Computed values

HISS run on Ni3PtCo (I4mm), (110) surface plane, 5.5 Å film finished: workfunction = 4.38 eV
r2SCAN+SOC run on RuTa2N3 (P-62m), (10-10) surface plane, 4.4 Å film finished: workfunction = 4.67 eV
r2SCAN+SOC run on ordered LaGa0.5Al2.5 (Amm2), (010) surface plane, 13.2 Å film finished: workfunction = 3.43 eV
r2SCAN run on PtTi2Si2 (P4/mbm), (100) surface plane, 6.2 Å film finished: workfunction = 3.98 eV
HSE06 run on GaInPd2Ca (P4/nmm), (100) surface plane, 8.7 Å film finished: workfunction = 3.79 eV
HISS run on Fe4ScAs2 (P42/mnm), (100) surface plane, 10.4 Å film (remark: doubtful) finished: workfunction = 4.75 eV
HSE06 run on Hg3Eu, film, in (0001) orientation,, about 8 Å thick (remark: not the ground state; doubtful: this k-mesh is coarse for a metal) finished: workfunction = 3.51 eV
PBEsol run on Bi2Co2TaSc (Pmn21), (100) surface plane, 6.4 Å film finished: workfunction = 4.13 eV